Compound & System & Method & Remark & Result \\
\hline
gaseous AuI & - & ωB97M-V//PBE0-D3(BJ) & - & ground-state multiplicity 1 \\
gaseous TiCl(OMe)2⁻ & anion of: chlorodimethoxotitanium & ωB97M-V//ωB97X-D3(BJ) & a ground state's spin is unsure & ground-state spin multiplicity (2S + 1) 3 \\
gaseous WCl3 & name: tungsten trichloride & ωB97M-V//ωB97X-D3(BJ) & - & ground-state spin multiplicity (2S + 1) 4 \\
gaseous Rh(NMe2) & name: (dimethylamido)rhodium & ωB97M-V//ωB97X-D3(BJ) & - & ground-state spin multiplicity (2S + 1) 3 \\
gaseous ReBr5⁺ & cation of: rhenium pentabromide & ωB97M-V//ωB97X-D3(BJ) & - & ground-state spin multiplicity (2S + 1) 2 \\
gaseous WCpH2 & name: (cyclopentadienyl)dihydridotungsten & ωB97M-V//ωB97X-D3(BJ) & a ground state's spin is unsure & ground-state spin multiplicity (2S + 1) 4 \\
gaseous RhS2 & name: rhodium disulfide & ωB97M-V//ωB97X-D3(BJ) & a ground state's spin is unsure; a species has a lower, rearranged form & ground-state spin multiplicity (2S + 1) 4 \\
gaseous Mo(CO)(N2) & name: carbonyl(dinitrogen)molybdenum & ωB97M-V//ωB97X-D3(BJ) & a ground state's spin is unsure & ground-state spin multiplicity (2S + 1) 5 \\
gaseous Ru(iPr-amd)2 & iPr-amd: N,N'-diisopropylacetamidinato & ωB97M-V//PBE0-D3(BJ) & - & ground-state multiplicity 3 \\
gaseous MoO2Cl & - & ωB97M-V//ωB97X-D3(BJ) & - & spin multiplicity of the ground state 2 \\
gaseous Ti(OiPr)2⁻ & anion of: diisopropoxotitanium & ωB97M-V//ωB97X-D3(BJ) & - & ground-state spin multiplicity (2S + 1) 2 \\
gaseous [MoCl4]2 & - & ωB97M-V//PBE0-D3(BJ) & a ground state's spin is unsure & ground-state multiplicity 5 \\
gaseous RhF3 & - & ωB97M-V//PBE0-D3(BJ) & - & ground-state multiplicity 3 \\
gaseous TiCl2(NEt2)⁻ & anion of: dichloro(diethylamido)titanium & ωB97M-V//ωB97X-D3(BJ) & - & ground-state spin multiplicity (2S + 1) 3 \\
gaseous AuMe3(PH3) & - & ωB97M-V//PBE0-D3(BJ) & - & ground-state multiplicity 1 \\
gaseous Mo(CO)3(PH3) & name: tricarbonyl(phosphine)molybdenum & ωB97M-V//ωB97X-D3(BJ) & - & ground-state spin multiplicity (2S + 1) 1 \\
gaseous Rh(CO)(PMe3)⁺ & cation of: carbonyl(trimethylphosphine)rhodium & ωB97M-V//ωB97X-D3(BJ) & - & ground-state spin multiplicity (2S + 1) 1 \\
gaseous AlS⁺ & cation of: aluminium monosulfide & ωB97M-V//ωB97X-D3(BJ) & - & ground-state spin multiplicity (2S + 1) 3 \\
gaseous CoO⁻ & anion of: cobalt monoxide & ωB97M-V//ωB97X-D3(BJ) & a ground state's spin is unsure & ground-state spin multiplicity (2S + 1) 5 \\
gaseous MoOCl(OEt)⁻ & anion of: chloro(ethoxo)oxomolybdenum & ωB97M-V//ωB97X-D3(BJ) & - & ground-state spin multiplicity (2S + 1) 2 \\